| Crystal | Symmetry | Case | Functional | Remark | Result |
|---|---|---|---|---|---|
| OH-terminated amorphous HfO2 (6.7 OH nm⁻²) | - | methoxo(methyl)bis(methylcyclopentadienyl)hafnium adsorbed on a full inhibitor layer of (dimethylamino)trimethylsilane (bound by SiMe3(NMe2) + H* → SiC3H9* + C2H7N; 2.5 per nm²), less one molecule per cell,, 1.19 nm² periodic slab model | transition-state theory on rev-vdW-DF2//r2SCAN+rVV10 | not checked against measurements; one patch of a glass that a learned potential made; with estimated vibrations | Arrhenius activation energy of molecular desorption (250 °C) 0.84 eV; log10 of the rate constant of molecular desorption in s⁻¹ (150 °C) 8.7; log10 of the rate constant of molecular desorption in s⁻¹ (250 °C) 10.7; log10 of the rate constant of molecular desorption in s⁻¹ (350 °C) 11.9 |
| alpha-cristobalite SiO2(101) with 4.9 surface Si-H sites/nm² | - | HfCl4 adsorbed, 1.63 nm² periodic slab model | rev-vdW-DF2//r2SCAN+rVV10 | not checked against measurements | molecular adsorption energy (negative if bound) -0.33 eV |
| monoclinic As2Se3 | P21/c | C on As's site, on the 4e site with 3 Se neighbours at a mean 2.42 Å | DD-RSH-CAM | - | distance from the C atom to its nearest neighbour, Se (charge +1) 1.84 Å; displacement of the C atom from the lattice site (charge +1) 0.93 Å; distance from the C atom to its nearest neighbour, Se (charge 0) 1.87 Å; displacement of the C atom from the lattice site (charge 0) 0.95 Å; distance from the C atom to its nearest neighbour, Se (charge -1) 1.82 Å; displacement of the C atom from the lattice site (charge -1) 1.07 Å |
| the reaction CH2NH* → CH2* + NH* on Si-terminated ZrSi2(021) (axes c < a < b) | - | - | RPBE//rev-vdW-DF2 | not checked against measurements | reaction energy (each species adsorbed separately) -0.88 eV |